{"formula": "InBP2", "sg": "P3m1", "case": "-1.5% biaxial strain in the (0001) plane", "xc": "r²SCAN", "strain normal to the (0001) plane [%]": 0.470}
{"formula": "Pb5 S5 Sn1 Te1", "sg": "P3m1", "case": "-1% biaxial strain in the (0001) plane", "xc": "r2SCAN+rVV10", "strain normal to the (0001) plane [%]": 1.084}
{"formula": "Hg7 Se5 Te2", "sg": "R3m", "case": "-1.5% biaxial strain in the (0001) plane", "xc": "r²SCAN", "strain normal to the (0001) plane [%]": 1.351}
{"formula": "manganese selenide (MnSe)", "sg": "P-3m1", "case": "-2% biaxial strain in the (0001) plane", "xc": "r2SCAN+rVV10", "strain normal to the (0001) plane [%]": 2.154}
{"formula": "Hf1 O14 Y4 Zr3", "sg": "R-3m", "case": "+1.5% biaxial strain in the (0001) plane", "xc": "r²SCAN", "strain normal to the (0001) plane [%]": -1.102}
{"formula": "C1 Ge6 Si3", "sg": "R3m", "case": "-1.2% biaxial strain in the (0001) plane", "xc": "r²SCAN", "strain normal to the (0001) plane [%]": 0.445}
{"formula": "Hg2ZnSb2", "sg": "P3m1", "case": "-0.5% biaxial strain in the (0001) plane", "xc": "r²SCAN", "strain normal to the (0001) plane [%]": 0.476}
{"formula": "Mn1 N3 Sr3", "sg": "P63/m", "case": "-1% biaxial strain in the (0001) plane", "xc": "r²SCAN", "strain normal to the (0001) plane [%]": 0.632}
{"formula": "O8 Pt3", "sg": "R-3", "case": "-1% biaxial strain in the (0001) plane", "xc": "r²SCAN", "strain normal to the (0001) plane [%]": 0.627}
{"formula": "CdZn6Se7", "sg": "R3m", "case": "+0.75% biaxial strain in the (0001) plane", "xc": "HSE06", "strain normal to the (0001) plane [%]": -0.476}
{"formula": "YTa7O19", "sg": "P-6c2", "case": "+1% biaxial strain in the (0001) plane", "xc": "r²SCAN", "strain normal to the (0001) plane [%]": -0.543}
{"formula": "Rh3 Y2 Zr2", "sg": "R-3m", "case": "-0.5% biaxial strain in the (0001) plane", "xc": "r²SCAN", "strain normal to the (0001) plane [%]": 0.846}
{"formula": "Mo1 N6 W5", "sg": "P3m1", "case": "-2% biaxial strain in the (0001) plane", "xc": "r²SCAN", "strain normal to the (0001) plane [%]": 1.385}
{"formula": "Co2 Hg1 Rh1 Sc4", "sg": "R-3m", "case": "+2.4% biaxial strain in the (0001) plane", "xc": "PBEsol", "strain normal to the (0001) plane [%]": -2.253}
{"formula": "Nb2 S1 Se9 Sn3", "sg": "P3m1", "case": "+3% biaxial strain in the (0001) plane", "xc": "r2SCAN+rVV10", "strain normal to the (0001) plane [%]": -2.174}
{"formula": "lithium niobate-type magnesium titanate", "case": "+1% biaxial strain in the (0001) plane", "xc": "HSE06", "strain normal to the (0001) plane [%]": -0.654}